Calculated properties

[SOGGA] Nb1 Si2 Ta2 (P4/mbm), substitutional Mn on the Nb site (Mn(Nb)), sublattice concentration 1/6: density of states within about 0.4 eV of the Fermi level = 0.528 states/eV per atom, spin polarisation near the Fermi level = -4.02 %, net spin moment of the cell = 3.064 μB, largest spin moment on one atom = 2.731 μB
[r²SCAN] MgAgSn (I4/mmm), Au substituting for Ag, 1 in 10: lattice constant a = 3.241 Å, lattice constant c = 24.66 Å, mean distance from the doped site to its 8 nearest neighbours = 2.815 Å, change in volume per atom = 0.082 %
[GGA-PBEsol] Ag2 Sr1 Te2(10-11) surface (P-3m1), thickness t = 7.1 Å: surface energy = 0.19 J/m2
[r²SCAN] Co1 Nb3 Ta5 (Imm2): mean distance from Nb to its 14 nearest neighbours = 3.000 Å
[BEEF-vdW] Mo2 Nb3 W1(010) surface (Cm), thickness t = 8.0 Å: work function = 4.03 eV
[HSE] Rb3O4F (I4/mmm), (100) surface, 8.1 Å film (remark: doubtful: it includes the strain energy of another functional's geometry): surface energy = 0.14 J/m2
[rVV10] Nb1 Se6 Zr2 (C2/m), free-standing 2D crystal, 2-layer-thick film: work function = 5.28 eV
[HSE] N2 O1 Zr6 (Pnnm), neutral B interstitial (B(i)), pure-element reservoirs, 36-atom supercell (remark: doubtful: it includes the strain energy of another functional's geometry): defect formation energy = -0.73 eV
[GGA-PBEsol] Ge1 Hf2 Sb1 (R3m), neutral Ge vacancy (V(Ge)), 28-atom supercell: density of states within about 0.4 eV of the Fermi level = 0.526 states/eV per atom
[r²SCAN] Ag2 Mg2 Sn2 Sr1(10-10) surface (R-3m), thickness t = 6.8 Å: density of states within about 0.2 eV of the Fermi level = 0.464 states/eV per atom
[optB86b-vdW] Nb1 Ni1 Ti1(010) surface (Ima2), thickness t = 12.1 Å: density of states within about 0.2 eV of the Fermi level = 1.192 states/eV per atom
[optB88-vdW+SOC] Al4 Ge1 O10 Ti1 (Amm2): calculated widest gap near the Fermi level = 3.229 eV, calculated gap between filled and empty levels = 3.229 eV
[HSE06@PBE] Hf1 S1 Se3 Zr1 (Cm), free-standing 2D crystal, 1L: calculated smallest direct gap = 1.522 eV
[r2SCAN+rVV10] Cs1 O8 P2 Ta1 (C2/m), substitutional Ge on the P site (Ge(P)), sublattice concentration 1/6: net spin moment of the cell = 1 μB, largest spin moment on one atom = 0.784 μB
[r2SCAN+SOC] Ru6 Ta1 W1 (P4/mmm), neutral B interstitial (B(i)), pure-element reservoirs, 32-atom supercell: defect formation energy = -1.25 eV
[HSE] Co1 Ge2 Ni5 (Pbam), substitutional Zn on the Ge site (Zn(Ge)), sublattice concentration 1/8: density of states within about 0.4 eV of the Fermi level = 0.235 states/eV per atom, spin polarisation near the Fermi level = 29.01 %, net spin moment of the cell = 13.98 μB, largest spin moment on one atom = 1.895 μB
[r²SCAN] C40 VSi2 (P6422), (11-20) surface, 7.6 Å film: density of states within about 0.2 eV of the Fermi level = 0.600 states/eV per atom
[r²SCAN] Fe5WSi4, (110) film, about 8 Å thick (on the ordered crystal's own axes), with Cr for the outermost Fe: density of states within about 0.2 eV of the Fermi level = 0.546 states/eV per atom, spin polarisation near the Fermi level = -17.88 %, largest spin moment on one atom = 2.655 μB
[r²SCAN] As1 S2, neutral S vacancy (V(S)) (next to 1 S) in a sheet, 30-atom supercell: ionization energy = 5.64 eV
[GGA-PBEsol] LiNbO3-type ZnGeO3 (R3c): mean electron mass = 0.22 m_e
[WC] LaCoAl (C2/m) (remark: doubtful: it includes the strain energy of another functional's geometry): energy of formation = -0.36 eV/atom
[HSE] Ag3Cu2 (R-3m), (11-20) surface, 11.1 Å film (remark: doubtful: it includes the strain energy of another functional's geometry): surface energy = 0.95 J/m2
[r2SCAN+rVV10] β′-MoO3, substitutional Ir on the Mo site (Ir(Mo)) (site 1 of 2), sublattice concentration 1/8: calculated gap between filled and empty levels = 0.186 eV
[r²SCAN] Cd2 S1 Se2 Zn1 (P3m1), neutral S vacancy (V(S)) (next to 1 Cd and 3 Zn), pure-element reservoirs, 36-atom supercell: defect formation energy = 3.15 eV